Formula, Space group, Case, Theory, Result
CdMgAsO4F, C2/c, -, PBEsol, formation enthalpy -1.94 eV/atom
rhombohedral ordered GaP₀.₈As₀.₂, R3m, at the lattice parameters of Ga₅P₄Sb, r2SCAN, wavenumber of the lowest-lying optical phonon at the Brillouin zone centre (negative if imaginary) 54.95 cm⁻¹
cubic Ge₃As₄, P4̄3m, -, r2SCAN, volume per atom 23.3 Å3/atom
monoclinic LaLuY₂O₆, Pm, -1% [100] uniaxial strain, r2SCAN+rVV10+SOC, "strain-induced change in total energy 0.535 meV per atom; uniaxial stress (+ tensile, − compressive) -1.231 GPa"